{"formula": "triclinic BaI4", "sg": "P-1", "case": "(100) facet, 17.2 Å thin film", "xc": "r²SCAN+D3(BJ)-ATM", "remark": "doubtful: it includes the strain energy of another functional's geometry", "surface energy per unit area [J/m2]": 0.21}
{"formula": "orthorhombic SnSi3CGe3", "sg": "Amm2", "case": "(010) facet, 12.3 Å thin film", "xc": "DFT-PBEsol", "mean nearest-neighbour distance [Å]": 2.227, "slab thickness d between the centres of the outermost atoms [Å]": 12.85, "minimum interatomic distance [Å]": 1.902}